Calculated properties

At the HSE06 ΔSCF on r²SCAN geometries level, a Zn atom (neighbours O at 1.85, 1.85 and 1.91 Å; nearest metal Zn at 2.96 Å; 2.18 Å from the defect) at an O vacancy (charge +2; the missing O was bonded to 1 Ga and 2 Zn; nearest metals Zn at 1.8 Å, Ga at 1.9 Å, Zn at 2.2 Å, Ga at 3.1 Å and Zn at 3.4 Å) in amorphous oxide of Ga and Zn in the atomic ratio 1:2 (remark: not checked against measurements; a learned potential made the glass; includes a lasting rearrangement of the glass; without the cell's charged background, about 0.2 eV higher per unit of positive charge) shows a core-level Zn 2p binding-energy shift (relative to its element's mean in the defect-free film) of 1.00 eV.